Simulation summary

CuAu-ordered GaAlAs2, interstitial Pd atom, alloy with ordered site occupancies by r²SCAN with HSE06 band edges (remark: a lower state may be missing; less sure for a partly filled d or f shell) → transition level above valence band (+1/0) 0.17 eV, transition level below conduction band (+1/0) 1.68 eV
Ni at the Rh(111)/β-Si3N4(0001) coincidence interface, Γ = 1/1.56 atoms/nm², 25:3 interface supercell, twisted by 30°, Si3N4 lattice strained 2% and 2% by RPBE (remark: the same calculation in r2SCAN missed its lab check; an idealized interface, with no sites tried inside the Si3N4; the fracture surfaces are metastable; includes a transfer of charge that parted faces wouldn't have) → Rice-Wang change in the work of separation per solute atom (negative if embrittling) (solute on the Si3N4 fracture surface) 0.81 eV
the reaction MoBr3* → MoBr2* + Br* on Si-terminated hexagonal MoSi2(10-11) by optB88-vdW//rev-vdW-DF2 (remark: the same calculation in rev-vdW-DF2 missed its lab check; the surface itself rearranges) → activation barrier from the adsorbed reactant 0.45 eV
shorted MIM structure with TiN(001) plates and a (001)-oriented P4mm KNbO3 insulator, 16 cation planes thick, ending in NbO2 below and KO above, rock-salt TiN strained to fit the film, started as one domain, polarized away from the top interface by r²SCAN+rVV10 (remark: not checked against measurements; the electrode is strained by up to 6.0%; sensitive to the k-mesh; carriers spilled into the film in r2SCAN+rVV10, so barriers and fields reflect a pinned band edge, not the interface) → electric displacement field in the film's middle 35.9 μC/cm²
amorphous Si42C10O64 cell representing H-free SiOC with 9 at.% C, reaction Si-C + HCl → Si-Cl + H-C of one molecule with one Si-C bond, at one 1.89 Å bond picked as typical, with the attacked Si bonded to 3 O and 1 C, and the leaving C to 4 Si at angles of 107°, 114° and 117° to the bond, with the molecule beside it, before it reacts by r²SCAN+rVV10 (remark: the glass is a bond-switching model) → Bader charge of the attacked Si 3.14 e, Bader charge of the leaving C -2.73 e, Bader charge of the molecule's Cl -0.45 e, Bader charge of the transferred H 0.43 e
4H-SiC(000-1) (rest of the surface covered with H), reaction F* + H* → HF(g) (recombinative desorption) at two neighbouring top atoms (C-F and C-H), simulation box cross-sectional area: 0.98 nm2 by r²SCAN+rVV10 (remark: not checked against measurements) → reaction energy (to the separated products) 2.75 eV, reaction energy (to the adsorbed products, before desorption) 2.31 eV, desorption energy of the gaseous product 0.44 eV
Pd (space group No. 225), F_i migration, highest saddle point along the three-dimensional migration path, F with 4 Pd in its first coordination shell by r2SCAN (remark: run without spin, though r2SCAN would give the crystal moments) → shortest F-Pd distance 2.01 Å, distance of F from the nearest ideal Pd site 1.47 Å, length of F's hop 1.96 Å
RuCl2(CO)3(ads) → RuCl(CO)3(ads) + Cl(ads) on Ru(0001) at a B precoverage of 23.6 nm⁻², slab area 1.02 × 10⁻¹⁴ cm² per cell by rev-vdW-DF2 (remark: this method missed its lab check on clean surfaces' barriers; the layer has a lower arrangement that the search missed; the saddle has no imaginary mode on a rigid slab; the search may have missed a lower arrangement of the layer; further bonds break past the saddle) → energy of the transition state relative to the gas-phase reactant -2.34 eV, energy of the transition state less that on the clean surface, both relative to the gas 2.47 eV
gaseous Co(CO)2(NO)(SMe2)⁺, doublet, cation of: dicarbonyl(dimethyl sulfide)(nitrosyl)cobalt by ωB97X-D3(BJ) → Hirshfeld spin population on the nitrosyl ligand -0.79, Hirshfeld spin population on the dimethyl sulfide ligand 0.06
α-cristobalite SiO2(101) with 4.9 single silanols per nm², reaction O-SiCl3* + H2O2 → O-SiCl2(OOH)* + HCl (co-reactant's ligand exchange; following O-H* + SiCl4 → O-SiCl3* + HCl; the grafted Si is bonded to one O of the surface), 1.63 nm² cell by HSE06-D3(BJ)//r²SCAN+rVV10 with a CCSD(T) cluster correction (remark: r2SCAN+rVV10 missed its lab check on barriers) → activation barrier (from the adsorbed state) 1.10 eV, transition-state energy (relative to the separated reactants) 0.51 eV, reverse barrier (from the adsorbed products) 1.01 eV
bare Ge(100), with buckled dimers (p(2×2)), band of the umbrella of CH3 bonded to Si (3 modes per cell) at the reacting site after the step SiMe3(NMe2) → SiMe3* + NMe2*, 1.3 nm² cell by r²SCAN+rVV10 (remark: the product may have lower forms) → harmonic wavenumber (intensity-weighted mean) 1250 cm-1, harmonic wavenumber with D in place of H 988 cm-1
gaseous MgCpCl, name: chloro(cyclopentadienyl)magnesium by binary-encounter-Bethe (BEB) theory on Hartree-Fock orbitals with an ωB97M-V threshold (remark: not checked against measurements) → total electron-impact ionization cross section at 70 eV 16.0 Å², total electron-impact ionization cross section at 100 eV 15.3 Å², total electron-impact ionization cross section at 200 eV 11.9 Å², total electron-impact ionization cross section at 500 eV 6.86 Å², total electron-impact ionization cross section at 1000 eV 4.13 Å²
(0001) face of wurtzite-structure ZnO after hydroxylation, carrying 5.6 OH bridges per nm², C atom (in C4H10Al; bonded to 3 H and C; 4.0 Å above the adsorbate-free surface's top heavy atom) of reacted AlEt3 (split into C4H10Al (on O) and C2H5 (on Zn)), θ = 0.92 nm⁻² by r²SCAN ΔSCF on r²SCAN+rVV10 geometries (remark: not checked against measurements; the slab has an unscreened polarization field; other products may be lower) → core-level C 1s binding-energy shift (relative to C bonded to 3 H and C in gaseous AlEt3) -2.40 eV, initial-state part of the C 1s shift (relative to C bonded to 3 H and C in gaseous AlEt3) -1.48 eV, final-state (screening) part of the C 1s shift (relative to C bonded to 3 H and C in gaseous AlEt3) -0.92 eV
otherwise hydrogen-terminated Ge(110) surface, reaction Cl* + H* → HCl(g) (recombinative desorption) at two top atoms that face each other across a trough (Ge-Cl and Sn-H), slab model with a 1.36 nm² lateral cell by r²SCAN+rVV10 (remark: this method missed its lab check on barriers; no saddle was found) → activation barrier 2.06 eV
sapphire (Al2O3), complex of Hf incorporated on the Al sublattice and F incorporated on the O sublattice, charge -1, spin 1/2, about C1 symmetry, nucleus: O with 3 Al at 1.82 to 1.99 Å and 1 Hf at 2.12 Å, 2.12 Å from the atom with the most spin by HSE06 → principal ¹⁷O hyperfine value (smallest in size) -4.26 MHz, principal ¹⁷O hyperfine value (middle in size) -5.03 MHz, principal ¹⁷O hyperfine value (largest in size) -24.5 MHz, core-polarization part of the isotropic ¹⁷O hyperfine coupling 3.75 MHz
monoclinic HfO2 (space group No. 14), complex of Lu incorporated on the Hf sublattice and F incorporated on the O sublattice, on O bonded to 3 Hf at 2.08 Å on average, magnetization 0 μB per cell at charge 0 and 1 μB per cell at charge -1 by r2SCAN (remark: depends on the cell's size; one charge would lose its carrier to a band; the host also self-traps holes; such energies were too low in their lab check) → vertical emission energy if radiative (hole capture at charge -1) 3.97 eV
a shorted capacitor of polar (Pca21) Hf0.5Zr0.5O2 (001) between Zr-ended ZrB2(0001) electrodes, 8 cation planes thick, ordered alloy, AlB2-type ZrB2 strained to fit the film, abrupt single-domain model, polarization counted from cubic fluorite by LDA on r²SCAN+rVV10 geometries (remark: not checked against measurements; the film became distorted at an interface) → out-of-plane electric field in the film (negative if it opposes the polarization) -3.4 MV/cm
β-Si3N4(0001) with 6.0 NH2/nm² and 6.0 NH/nm², band of the free N-H stretch of hydrogen-bonded NH2 bonded to Hf and Si (one mode per cell) at the reacting site after the step N-HfCl2(NH2)* + NH3 → N-HfCl(NH2)2* + HCl (earlier: HfCl4 binds at N-H and loses Cl as HCl, then NH3 replaces the grafted group's Cl with NH2, releasing HCl), computational cell 1.5 nm² in area by PBEsol (remark: not checked against measurements; the product may have lower forms; rough, from few k-points) → infrared intensity (per cell, summed over both in-plane directions) 30 km/mol
HfZrO4 (space group No. 7), W incorporated on the Hf sublattice, polar orthorhombic phase, Hf and Zr in alternate (001) planes, charge -1, spin 3/2, about C1 symmetry, nucleus: W with 6 O at 2.06 to 2.21 Å, part of the defect and with the most spin by HSE06 → net spin on the atom (in its Voronoi cell) 2.204 electrons, net s spin on the atom (in its PAW sphere) 0.118 electrons, net p spin on the atom (in its PAW sphere) 0.005 electrons, net d spin on the atom (in its PAW sphere) 2.042 electrons, net f spin on the atom (in its PAW sphere) 0.002 electrons
isolated Cu adatom on Cu(100) with 0.25 ML of Sn substituted into the surface layer by RPBE (remark: not checked against measurements; the adatom is partly embedded, or the surface buckles under it; the added element's arrangement is assumed) → barrier for exchange with a surface atom 0.308 eV
Cl-terminated Si(100)-(2×1) (one Cl per dimer atom), etch step FNO(g) → F (held as an anion, near the surface but with no covalent bond to it) + NO (near the surface, with no covalent bond to it), with none of the surface's bonds parted, where the NO is held as a cation (the first reaction of FNO near the Si-Si back bond of (*Si)2(*SiCl)SiCl), simulation box with 1.18 nm² in-plane area by HSE06-D3(BJ)//r²SCAN+rVV10 with a CCSD(T) cluster correction (remark: r2SCAN+rVV10 missed its lab check on barriers; a lower path may exist; another bond may react more easily; the saddle may be that of another motion) → activation barrier (from the adsorbed state) 0.03 eV, transition-state energy (relative to the separated reactants) -0.02 eV, reverse barrier 0.01 eV, overall barrier (largest rise from any state to a later one) 0.03 eV
NiSi2 (space group No. 225), Os diffusion via vacancies, on the Ni sublattice, in a pair with one Ni vacancy by optB86b-vdW on r²SCAN geometries (remark: not checked against measurements) → solute-vacancy binding energy (positive if they attract) 0.02 eV
monoclinic ZrO2, complex of Ta incorporated on the Zr sublattice and Ca incorporated on the Zr sublattice, charge 0, spin 1/2, about C1 symmetry, nucleus: Zr with 7 O at 2.07 to 2.22 Å, 2.22 Å from the atom with the most spin by HSE06 (remark: this charge is never the stable one; the isotropic part is numerically unsure by about 3 MHz; the isotropic part lacks core polarization) → principal ⁹¹Zr hyperfine value (smallest in size) 9.34 MHz, principal ⁹¹Zr hyperfine value (middle in size) 10.1 MHz, principal ⁹¹Zr hyperfine value (largest in size) 11.1 MHz
oxygen vacancy with 2 incorporated hydrogen atoms near the interface of amorphous SiO2 on amorphous InGaZnO4, d_int = 5.6 Å (in a-SiO2, from interface #2) by r2SCAN (remark: one site in one model; not checked against measurements) → binding energy (positive if bound) relative to 2 free H atoms (charge +2 before and after) 4.13 eV, binding energy (positive if bound) relative to 2 free H atoms (charge 0 before and after) 5.29 eV